When an α-In2Se3-type monolayer of AlInS3 (S-Al-S-In-S from the bottom) (the polar form is the one with its fourfold metal below, uniform polarization reversal at fixed lattice) is calculated with r2SCAN (remark: not checked against measurements), the forward switching barrier from the polar form is 361.48 meV per 5-atom cell and the polarization switching barrier from the reversed state back to the polar state is 44.76 meV per 5-atom cell.